Simulation summary

* Ir(CH₂CHCH₂)₂* → Ir(CH₂CHCH₂)(CH₂CHCH)* + H* on Al/Ir-terminated IrAl(110): harmonic transition-state theory on RPBE//rev-vdW-DF2 (remark: a bond is so stretched that an adsorbate may be little more than its pieces) lg(k_fwd/s⁻¹) at 200 °C 12.1, lg(k_fwd/s⁻¹) at 300 °C 12.2, lg(k_fwd/s⁻¹) at 400 °C 12.3
* dissociation of adsorbed CNC(CH₃)NC into adsorbed CNC(CH₂)NC and H on Ru(0001): harmonic transition-state theory on RPBE//rev-vdW-DF2 lg(k_fwd/s⁻¹) at 200 °C -2.4, lg(k_fwd/s⁻¹) at 300 °C 0.1, lg(k_fwd/s⁻¹) at 400 °C 1.8, log10 of the backward rate constant in site⁻¹ s⁻¹ at 300 °C and unit coverages 6.9
* dissociation of adsorbed CH₂CHCHCH₂O into adsorbed CH₂CHCHCH₂ and O on Rh(211): harmonic transition-state theory on optB88-vdW//rev-vdW-DF2 (remark: the same calculation in rev-vdW-DF2 missed its lab check on barriers) lg(k_fwd/s⁻¹) at 200 °C 5.8, lg(k_fwd/s⁻¹) at 300 °C 7.2, lg(k_fwd/s⁻¹) at 400 °C 8.1, log10 of the backward rate constant in site⁻¹ s⁻¹ at 300 °C and unit coverages -0.7
* the reaction HCOOH* → CHOH* + O* on Mo(110) precovered with 10.7 O per nm², 1.12 nm² cell: harmonic transition-state theory on RPBE//rev-vdW-DF2 (remark: the layer rearranges into a lower form than its reference; the layer has a lower arrangement that the search missed; the barrier may be far too high, as the path may not begin at the reactant's lowest pose; counts from the reactant's rearranged layer; the top may be too high, as its layer is in a higher form than the reactant's) lg(k_fwd/s⁻¹) at 200 °C -2.3, lg(k_fwd/s⁻¹) at 300 °C 0.2, lg(k_fwd/s⁻¹) at 400 °C 2.1